Q: What does rev-vdW-DF2 give for AlCl(ad) + H(ad) → Al(ad) + HCl(ad) on Al/Sc-terminated Al3Sc(111) (remark: this method puts whole depositions too far uphill)?
A: The ΔE_rxn (species adsorbed separately) is 1.73 eV.

Q: What does r2SCAN on r2SCAN+rVV10 geometries give for a surface Zr atom (bonded to 6 O, and to Cl of the adsorbate; 0.8 Å below the adsorbate-free surface's top heavy atom; one of 2 alike) beside reacted SiMe3Cl (split into C3H9Si (on O) and Cl (on Zr)) on bare monoclinic ZrO2(-111) (coverage 0.75 per nm²) (remark: other products may be lower)?
A: The net Bader charge of the zirconium atom in the ground state is 2.64 e, the final-state partial charge on Zr from Bader analysis, including the charge of the core hole is 2.68 e and the CLS_max − CLS_min for Zr 3d5/2 over like atoms (initial state) is 0.14 eV.

Q: What does r2SCAN meta-GGA give for C on P's site next to interstitial H in zinc-blende InP (F-43m) (charge 0, C3v symmetry, atom: the defect's C, with 1 H and 3 In as neighbours)?
A: The highest single-atom vibrational wavenumber with all other atoms frozen is 848 1/cm, the middle principal Einstein frequency of the atom with the rest of the lattice held fixed is 549 1/cm and the lowest principal Einstein frequency of the atom with the rest of the lattice held fixed is 549 1/cm.

Task: estimate the rev-vdW-DF2 result for a 3-atom Ir cluster on bare wurtzite ZnO(10-10) (unreacted with the surface) (remark: the same calculation in r2SCAN+rVV10 missed its lab check; a much lower form may have been missed; rests on an intact structure that is metastable against reacting with the surface; the flat form isn't level).
Answer: energy of the heaped or upright form less the flat-lying form 0.55 eV

Q: What does optB88-vdW//rev-vdW-DF2 give for the reaction CHC(O)O* → CO2* + CH* on Rh(211) (remark: not checked against measurements)?
A: The ΔE_rxn (species adsorbed separately) is -0.51 eV.

Task: estimate the r2SCAN+rVV10 result for perovskite-type SrTiO3 incorporating 1 Sc on the Ti sublattice and 1 H in the interstices per 4 formula units (most stable configuration found, fully relaxed, P1 symmetry, pseudocubic a ≤ b ≤ c) (remark: not checked against measurements; the cell is polar, so this may be a frozen ferroelectric's response; omits the quantum motion that keeps real SrTiO3 non-polar; includes local shifts around the defects).
Answer: ionic polarization P_ion (nominal charges) 12.1 μC/cm²

Task: estimate the ωB97M-V//ωB97X-D3(BJ) result for the gas-phase dissociation SiMe3(OEt)⁺ → SiMe2(OEt) + CH3⁺ (remark: not checked against measurements).
Answer: E_diss at 0 K 4.66 eV

Q: What does r2SCAN meta-GGA give for amorphous gallium zinc oxide (Ga:Zn = 5:1 in atomic ratio) with interstitial hydrogen (charge: 0, H–Zn bond: 1.83 Å, nearest O to H: 2.27 Å) (remark: a learned potential made the glass)?
A: The net Bader charge of H is -0.06 e.